crystal  symmetry  system  theory  remark  result  experiment
ordered RbCuS0.5Te0.5  Amm2, no. 38  -1.5% uniaxial strain along [010]  DFT-PBEsol  -  cell volume per atom 32.9 Å^3/atom  -
Sb2Si3S9  P63/m, no. 176  -1% biaxial strain in the (0001) plane  rev-vdW-DF2  -  CBM effective mass 0.82 m₀  -
ordered Cd0.25Mg0.75O  Pmm2, no. 25  -  DFT (LDA)  doubtful  hole effective mass m_h* harmonically averaged over directions 2.166 m₀  -
Ca5Bi2O2  P4/mmm, no. 123  +3.6% biaxial strain in the (001) plane  DFT-HSE06  -  calculated direct gap E_g,dir 1.585 eV; median optical transition energy E_med 4.493 eV; ΔE vs. the undeformed cell 22.59 meV/atom; average in-plane stress (tensile positive) 4.002 GPa  -
manganese aluminum (MnAl)  Pm-3m, no. 221  -  DFT-PBEsol  -  net spin moment 0.92 μB per atom  -
Ru3Ni3GeSi5  P4mm, no. 99  -  LDA (VWN)  -  density of states within about 0.4 eV of the Fermi energy 0.442 states/eV per atom  -
Rb2VBr5  I4mm, no. 107  -2.4% uniaxial strain along [001], other dimensions held  DFT-r2SCAN  -  mean nearest-neighbour (NN) spacing 2.745 Å; shortest V–neighbor distance in the first coordination shell 2.339 Å; first-shell V bond distance (max.) 2.516 Å  -
MoNi4  R-3m, no. 166  on the lattice of MoPd4  DFT-PBEsol  -  density of states within about 0.2 eV of the Fermi energy 1.913 states/eV per atom; spin polarization near the Fermi level -59.80 %; Hill-averaged shear modulus G_H 17.70 GPa; Young's modulus E in the Hill approximation 44.52 GPa; elastic modulus C11 78.31 GPa; elastic modulus C12 62.50 GPa  Ni0.8Mo0.2 (alloy, Fm-3m): Young's modulus 189 GPa (film, electrodeposited, 29 wt% Mo, about 6 nm grains, nanoindentation)
Co7Pd  P-6m2, no. 187  -  MACE-MPA-0 (machine-learned potential)  -  E_f 0.05 eV atom⁻¹  -
CsCl-type TiRu  -  -0.75% uniaxial strain along [111]  MACE-MPA-0 (machine-learned potential)  -  ΔE vs. the undeformed cell 0.577 meV/atom; axial stress under uniaxial loading (tensile positive) -1.709 GPa  -
Mn3GaVSe8  R3m  +0.5% biaxial strain in the (0001) plane  DFT-PBEsol  doubtful  cell volume per atom 19.2 Å^3/atom  -
ordered In0.875Al0.125N  Amm2, no. 38  -  DFT-PBEsol  without LO-TO splitting  top zone-centre optical mode 612 cm-1  -
ordered Sr2.5Ca0.5Cd2  P4/mmm, no. 123  -1% biaxial strain in the (001) plane  DFT-r2SCAN  -  density of states within about 0.2 eV of the Fermi energy 0.792 states/eV per atom; ΔE vs. the undeformed cell 1.222 meV/atom; average in-plane stress (tensile positive) -0.452 GPa  -
BaGe3O4  P-62c, no. 190  -  WC  -  cell volume per atom 16.6 Å^3/atom  -
V2PdAu  P4/mmm, no. 123  -  r²SCAN+SOC  -  density of states within about 0.2 eV of the Fermi energy 1.000 states/eV per atom; average electron speed at the Fermi level 2.960 10⁵ m/s  -
YCo2B2  Fddd, no. 70  on the lattice of YIr2B2  DFT-r2SCAN  -  density of states within about 0.2 eV of the Fermi energy 0.494 states/eV per atom  -
CrTi3C2N2  P3m1, no. 156  on the lattice of CrMo3C2N2  HISS+SOC  -  calculated band-gap energy 0.00 eV  -
CoReSe4  Cmmm, no. 65  -  LAK  doubtful: it includes the strain energy of another functional's geometry  E_f 0.07 eV atom⁻¹  -
sodium iron trifluoride (NaFeF3)  Cmcm, no. 63  +2% uniaxial strain along [010]  SevenNet-0 (machine-learned potential)  doubtful: it relaxed to a cell whose proportions differ from the given one's by over 8%  ΔE vs. the undeformed cell 0.831 meV/atom; axial stress under uniaxial loading (tensile positive) 1.084 GPa  -
Ag8In2SnPbSb4  Cmmm, no. 65  -  DFT-r2SCAN  -  ρ_calc 8.479 g/cm3; mean nearest-neighbour (NN) spacing 2.920 Å; unit cell dimension a 6.356 Å; b 11.87 Å; lattice constant c 9.891 Å; mean Ag-site bond distance (CN = 6) 2.949 Å  -
WMo2Se6  P-6m2, no. 187  +3% biaxial strain in the (0001) plane  rev-vdW-DF2  -  cell volume per atom 22.2 Å^3/atom  -
MgV2ZrO6  R3, no. 146  spins ferromagnetic  HSE12  -  net spin moment 0.40 μB per atom  -
TaRhCu2Ni2  Imm2, no. 44  -  DFT-r2SCAN  -  density of states within about 0.2 eV of the Fermi energy 0.636 states/eV per atom; Hill-averaged shear modulus G_H 105.1 GPa; Young's modulus E in the Hill approximation 274.6 GPa; VRH Poisson's ratio 0.306; polycrystalline P-wave velocity 5.608 km/s; transverse sound velocity v_t of the polycrystalline aggregate 2.966 km/s  -
BaTa4O6  P4/mmm, no. 123  -  vdW-DF3-opt2  -  density of states within about 0.4 eV of the Fermi energy 0.211 states/eV per atom  -
Ti4TaCrB4  P3m1, no. 156  on the lattice of Ti4TaCrC4  DFT-HSE06  -  calculated band-gap energy 0.00 eV  -
C20H18F2N2O4  P-1, no. 2  -  rVV10  -  first-shell O bond distance (max.) 1.269 Å  -
Zn2SnPbW2O12  P-3, no. 147  -  M11  -  calculated band-gap energy 8.00 eV  -
MoCo5  Cmmm, no. 65  -  DFT-r2SCAN  -  polycrystalline P-wave velocity 6.020 km/s; transverse sound velocity v_t of the polycrystalline aggregate 3.281 km/s; Debye temperature from elastic wave velocities 484.9 K  -
MgNi2O5  Cmcm  spins alternating (110) planes  DFT-HSE06  -  largest single-site spin moment (m_max) 1.475 μB  -
MgLi2PbS4  I-42m, no. 121  -  PBEsol+D3(BJ)  -  calculated direct gap E_g,dir 1.189 eV  -
MgCd2SeTe2  Immm  -  DFT (LDA)  -  density of states within about 0.2 eV of the Fermi energy 0.313 states/eV per atom  -
strontium metatantalate (SrTa2O6)  P4/mmm, no. 123  +1% biaxial strain in the (001) plane  DFT-PBEsol  -  strong optical absorption onset E_onset at 10 μm⁻¹ 3.322 eV; reflectivity R(λ = 589 nm) 18.04 %; refractive index at a wavelength of 589 nm 2.477; extinction coefficient at 589 nm 0.000; refractive index at a wavelength of 193 nm 0.992; extinction coefficient at 193 nm 1.397  -